First-principles data

[r²SCAN] hexagonal CoNi5Ge3 (space group #193): magnetic moment = 0.15 μB per atom
[r²SCAN] Cr2TiN2H (space group P-3m1): atomic volume = 8.8 A^3/atom